{"compound": "Ta", "system": "(110) film, thickness ≈ 14 Å, Ti substituted for the outermost Ta", "method": "PBEsol", "DOS within ~0.2 eV of EF [states/eV per atom]": 1.548, "spin polarization ratio near the Fermi energy [%]": 4.01, "largest atomic spin magnetic moment [μB]": 0.478}
{"compound": "Li4BaN2", "space_group": "I41/amd", "method": "PBEsol", "cell parameter a [Å]": 3.833, "c lattice constant [Å]": 28.03, "mass per unit volume [g cm⁻³]": 3.114, "nearest-neighbor distance averaged over all atoms [Å]": 2.093, "min. internuclear distance [Å]": 1.921}
{"compound": "monoclinic MnSSe", "space_group": "P2/m", "system": "sheet, 1-layer-thick film", "method": "LDA", "net spin moment [Bohr magnetons per atom]": 0.88}
{"compound": "B2 AuLu(110) slab", "system": "5.0-Å-thick slab", "method": "r²SCAN", "work function φ [eV]": 3.57}
{"compound": "tetragonal barium cobalt nickel arsenide BaCoNiAs2(100) slab", "space_group": "I-4m2", "system": "6.1-Å-thick slab", "method": "PBE", "work function φ [eV]": 3.45}
{"compound": "InBi2SbTe6", "system": "neutral vacancy on the bismuth sublattice (site 1 of 2) in a sheet, 20-atom supercell, elemental reference states", "method": "LDA", "remark": "doubtful: it includes the strain energy of another functional's geometry", "defect formation enthalpy ΔHf [eV]": 1.95}
{"compound": "trigonal MoSeTe", "space_group": "P-3m1", "system": "sheet, N = 2 layers", "method": "r2SCAN+D3(BJ)", "effective mass of electrons [mₑ]": 0.61}
{"compound": "HfSnSi2O8", "space_group": "I-4", "method": "r²SCAN", "remark": "doubtful", "direction-averaged hole mass mh (harmonic mean) [mₑ]": 1.646}
{"compound": "Sn2GeTe5Se", "system": "sheet", "method": "PBE+D3(BJ)", "remark": "doubtful: it includes the strain energy of another functional's geometry", "formation energy [eV atom⁻¹]": 0.05}
{"compound": "orthorhombic TiMoCu2 intermetallic", "space_group": "Pmn21", "system": "(100) face, 4.4-Å-thick slab", "method": "PBEsol", "DOS within ~0.2 eV of EF [states/eV per atom]": 0.806}
{"compound": "monoclinic palladium nickel germanide PdNiGe2(010) slab", "space_group": "P21/m", "system": "7.0-Å-thick slab", "method": "PBEsol", "work function φ [eV]": 4.55}
{"compound": "TaWMoAs2P", "space_group": "Cm", "method": "PBE", "V/N [Å3/atom]": 16.3}